Computed values

1. SrSn(001) (Cmcm) on top of BaGeF6(11-20) (R-3m): r²SCAN+rVV10 with HSE06 band edges (remark: this method failed a lab check: a barrier's change between two metals on one substrate) Schottky barrier Φn 0.853 eV, Schottky barrier Φp 7.70 eV
2. SrMg(100) (Pm-3m) on top of NaBr(100) (Fm-3m): r²SCAN+rVV10 with HSE06 band edges (remark: this method failed a lab check: a barrier's change between two metals on one substrate) Schottky barrier Φn 0.431 eV, Schottky barrier Φp 4.91 eV
3. Rh(001)–HfO2(101) (tetragonal zirconia type) interface: r²SCAN+rVV10 with HSE06 band edges Schottky barrier Φn 2.88 eV
4. Pt(111) (Fm-3m) on top of C(110) (Fd-3m), lattice match 3: r²SCAN+rVV10 with HSE06 band edges (remark: this method failed a lab check: a barrier's change between two metals on one substrate) Schottky barrier Φn 4.02 eV, Schottky barrier Φp 1.29 eV; vs measured: Pt on C (diamond): Schottky barrier for holes = 2 eV (oxidised surface, boron-doped)
5. P63/mmc Co(10-10) on P4/nmm PbClF(001): r²SCAN+rVV10 with HSE06 band edges (remark: this method failed a lab check: a barrier's change between two metals on one substrate) Schottky barrier Φn 1.51 eV, Schottky barrier Φp 2.78 eV
6. interface between Re and InGaAs2(110): r²SCAN with HSE06 band edges (remark: this method failed a lab check: a barrier's change between two contacts on one III–V crystal; this method failed a lab check: a barrier's change between two nitrides or other such compounds on Si or Ge) Schottky barrier Φn -0.304 eV, Schottky barrier Φp 0.823 eV
7. Ti2O3(11-20) (R-3c) on top of La4O4Se3(010) (Amm2): r²SCAN+rVV10 with HSE06 band edges (remark: this method failed a lab check: a barrier's change between two metals on one substrate) Schottky barrier Φn 0.218 eV, Schottky barrier Φp 2.01 eV
8. Im-3m Ta(100) on R-3 Y6WO12(01-12): r²SCAN+rVV10 with HSE06 band edges (remark: this method failed a lab check: a barrier's change between two metals on one substrate) Schottky barrier Φn 0.403 eV, Schottky barrier Φp 4.01 eV
9. Fm-3m Ag(110) on P-1 In4Sn3O12(001): r²SCAN+rVV10 with HSE06 band edges (remark: this method failed a lab check: a barrier's change between two metals on one substrate) Schottky barrier Φn -0.192 eV, Schottky barrier Φp 2.97 eV
10. Pd2Si(11-21) (P-62m) on top of SnO2(101) (P4_2/mnm): r²SCAN+rVV10 with HSE06 band edges (remark: this method failed a lab check: a barrier's change between two metals on one substrate) Schottky barrier Φn 0.0281 eV, Schottky barrier Φp 2.82 eV
11. TaAs(101) (I4_1md) on top of GaSb(110) (F-43m): r²SCAN+rVV10 with HSE06 band edges (remark: this method failed a lab check: a barrier's change between two metals on one substrate) Schottky barrier Φn 0.229 eV, Schottky barrier Φp 0.386 eV
12. IrO2(110) (P4_2/mnm) on top of NaBr(100) (Fm-3m): r²SCAN+rVV10 with HSE06 band edges (remark: this method failed a lab check: a barrier's change between two metals on one substrate) Schottky barrier Φn 2.99 eV, Schottky barrier Φp 2.35 eV
13. In(001) (I4/mmm) on top of LaOS(111) (Cmce): r²SCAN+rVV10 with HSE06 band edges (remark: this method failed a lab check: a barrier's change between two metals on one substrate) Schottky barrier Φn 1.34 eV, Schottky barrier Φp 1.17 eV
14. TaN(100)/1L-HfSe2: r²SCAN+rVV10 with HSE06 band edges (remark: this method failed a lab check: a barrier's change between two contacts, against spectra) Schottky barrier Φn 0.180 eV, Schottky barrier Φp 0.956 eV
15. Ru(10-11) (P6_3/mmc) on top of HfO2(001) (P4_2/nmc), lattice match 2: r²SCAN+rVV10 with HSE06 band edges (remark: this method failed a lab check: a barrier's change between two metals on one substrate) Schottky barrier Φn 2.10 eV, Schottky barrier Φp 4.21 eV
16. interface between IrGe and SiGe(110): r²SCAN with HSE06 band edges Schottky barrier Φn 0.856 eV, Schottky barrier Φp 0.178 eV